DFT results

According to DFT (r2SCAN), ZnZr2N3 (R3m) has a magnetic moment of 0.00 Bohr magnetons per atom. At the DFT (r2SCAN) level, Ho2SiO4Te (Pbcm) (remark: 4f moments left out) shows a magnetic moment of 0.00 Bohr magnetons per atom.